Crystal & Symmetry & Case & Functional & ΔE vs. the undeformed cell [meV atom⁻¹] & ⟨σ$_∥$⟩ (tension positive) [GPa] \\
\hline
In$_4$GaAs$_2$Sb$_3$ & R3m & (001)-plane biaxial strain: +3%, cell clamped out of plane & PET-OMat-S (machine-learned potential) & 17.13 & 2.595 \\
CaSrNF & R3m & -0.5% biaxial strain in the (0001) plane & DFT-PBEsol & 0.522 & -0.786 \\